Simulation summary

At the ωB97M-V//ωB97X-D3(BJ) level, the gas-phase dissociative ionization e⁻ + Mo(PhEt)(CO)2 → Mo(PhEt)(CO)⁺ + CO + 2 e⁻ (PhEt: ethylbenzene) (remark: not checked against measurements; far from the other functionals) shows a thermochemical reaction threshold ΔE(0 K) of 8.00 eV.